Simulation summary

1. decomposition of adsorbed Al(CH₃)₃F to adsorbed Al(CH₃)₂F and adsorbed CH₃ on the Mo(321) surface: harmonic transition-state theory on optB88-vdW//rev-vdW-DF2 (remark: the same calculation in rev-vdW-DF2 missed its lab check on barriers; a bond is so stretched that an adsorbate may be little more than its pieces; the barrier may be far too high, as the path may not begin at the reactant's lowest pose; the path may not begin at the reactant's pose) log10 of the forward rate constant in s⁻¹ at 200 °C 10.4, log10 of the forward rate constant in s⁻¹ at 300 °C 10.9, log10 of the forward rate constant in s⁻¹ at 400 °C 11.3
2. methylated amorphous SiO2 (a model of SiOCH), with 2.8 Si-CH3 and 1.4 OH per nm², SiH3Cl adsorbed, 1.45 nm² cell: rev-vdW-DF2//r2SCAN+rVV10 (remark: not checked against measurements; one patch of a glass that a learned potential made; the slab may have a lower form) energy change on adsorption of the intact molecule (negative if bound) -0.42 eV